DFT results

CuPt-ordered GaAlAs2 (R3m)
functional: DFT (PBE)
volume per atom: 23.7 Å3/atom